LaFeCoSi$_2$ (space group I$\bar{4}$m2, no. 119)
functional: r²SCAN
shear modulus: 77.6 GPa
Young's modulus: 181 GPa
Poisson ratio: 0.17
density: 6.28 g/cm³
hydrostatic bulk modulus: 90.8 GPa
universal anisotropy index: 0.64

Ru$_4$PdGa$_5$ (space group P4/mmm, no. 123)
functional: r²SCAN
elastic constant (C11): 312 GPa
elastic constant (C12): 161 GPa
elastic constant (C13): 154 GPa
elastic constant (C33): 321 GPa
elastic constant (C44): 94.3 GPa
elastic constant (C66): 111 GPa

K3La2CeSe6 (space group C2/m)
functional: HSE06
theoretical band gap: 2.98 eV

Au$_4$ZnIn (space group P2$_1$/m, no. 11)
functional: r²SCAN
electrons per atom (filled shells, In 5p): 2.5
band centre from the Fermi level (filled shells, In 5p): -4.01 eV

Zn$_4$MnTe$_5$ (space group I$\bar{4}$, no. 82)
functional: r2SCAN+rVV10
elastic constant (C11): 73.5 GPa
elastic constant (C12): 35.6 GPa
elastic constant (C13): 40.9 GPa
elastic constant (C33): 68.6 GPa
elastic constant (C44): 28.9 GPa
elastic constant (C66): 23.6 GPa

MnCaCl6 (space group No. 5)
functional: r2SCAN+U+rVV10
electron effective mass: 1.90 electron masses

Rb$_2$Sr$_2$NpS$_6$ (space group C2/m, no. 12)
functional: r2SCAN+rVV10
band centre from the valence band top (filled shells, S 3p): -1.32 eV

C18H13ClN2O (space group P-1)
functional: r2SCAN+rVV10
quadrupole coupling size (Cl): 67.4 MHz
highest NQR line (Cl): 33.8 MHz

Nd$_2$Cu$_2$O$_5$ (space group Pbam, no. 55)
functional: r2SCAN+U
largest spin moment within a sphere without 4f moments: 0.60 μB
best other order less best altermagnet: -118 meV per magnetic atom

Co$_2$MnPaO$_6$ (space group P1, no. 1)
functional: HSE06
theoretical band gap: 2.67 eV

AgBiPdS3 (space group P212121)
functional: r²SCAN
mean Bader charge (Ag): 0.44 e
mean Bader charge (Bi): 1.27 e
mean Bader charge (Pd): 0.32 e
mean Bader charge (S): -0.68 e

RbCoSbCl6 (space group P312)
functional: r2SCAN+U+rVV10
site moments (Co): 2.69 μB
site moments (Cl): 0.03 μB